We ran DFT (r2SCAN) on tetragonal LaRu$_2$P$_2$(101) [I4/mmm] (3.8 Å thick film) and found that its DOS near E$_F$ (about ±0.2 eV) is 1.139 states/eV per atom.

We ran DFT-PBEsol on rhombohedral Ni$_3$S$_2$(0001) [R32] (14.0 Å thick film) and found that its DOS near E$_F$ (about ±0.2 eV) is 0.719 states/eV per atom.

When rhombohedral AlCu(11$\bar{2}$0) [R$\bar{3}$m] (5.6 Å thick film) is calculated with DFT (LDA), the DOS near E$_F$ (about ±0.2 eV) is 0.408 states/eV per atom.

We ran DFT-PBEsol on hexagonal WN(11$\bar{2}$0) [P$\bar{6}$m2] (7.1 Å thick film) and found that its DOS near E$_F$ (about ±0.2 eV) is 0.631 states/eV per atom.

When monoclinic MoP$_2$ [C2/m] is calculated with DFT-PBE, the DOS near E$_F$ (about ±0.2 eV) is 0.227 states/eV per atom.

When trigonal GeSi$_4$C(11$\bar{2}$0) [P3m1] (5.4 Å thick film) is calculated with DFT-PBEsol, the DOS near E$_F$ (about ±0.2 eV) is 0.205 states/eV per atom.

We ran DFT-PBE on orthorhombic ScTaGe$_4$(110) [F222] (4.5 Å thick film) and found that its DOS near E$_F$ (about ±0.2 eV) is 0.475 states/eV per atom.

We ran DFT (LDA) on monoclinic VWSi$_4$(110) [C2/m] (5.9 Å thick film) and found that its DOS near E$_F$ (about ±0.2 eV) is 0.651 states/eV per atom.

We ran DFT (r2SCAN) on monoclinic NbWGe$_2$Si$_2$(100) [C2/m] (16.3 Å thick film) and found that its DOS near E$_F$ (about ±0.2 eV) is 0.419 states/eV per atom.

We ran DFT-PBEsol on the (010) surface of CoFe [Cmmm] (16.0 Å film) and found that its DOS near E$_F$ (about ±0.2 eV) is 0.945 states/eV per atom, its spin polarisation of the electronic states near the Fermi level is -59.63 % and its largest on-site spin moment is 2.787 μ_B.

We ran DFT-PBEsol on the (110) surface of WNi [P4/mmm] (7.5 Å film) and found that its DOS near E$_F$ (about ±0.2 eV) is 0.935 states/eV per atom.

When orthorhombic Fe$_2$PtPd(110) [Pmmm] (6.5 Å thick film) is calculated with DFT-PBE, the DOS near E$_F$ (about ±0.2 eV) is 0.814 states/eV per atom, the spin polarisation of the electronic states near the Fermi level is -69.42 % and the largest on-site spin moment is 3.090 μ_B.

When ε-Ag$_3$Sn is calculated with r2SCAN+rVV10, the DOS near E$_F$ (about ±0.2 eV) is 0.278 states/eV per atom.

When FeTi2S4 [C2/m] is calculated with DFT-PBEsol, the DOS near E$_F$ (about ±0.2 eV) is 0.517 states/eV per atom.

When VNbO4 [Imm2] is calculated with optB88-vdW (remark: doubtful), the DOS near E$_F$ (about ±0.2 eV) is 0.186 states/eV per atom and the spin polarisation of the electronic states near the Fermi level is 87.23 %.

We ran DFT-PBEsol on the (010) surface of Ni2GeSi [P21/m] (6.8 Å film) (remark: doubtful: the k-mesh, or the interpolation on it, may be too coarse) and found that its DOS near E$_F$ (about ±0.2 eV) is 0.429 states/eV per atom.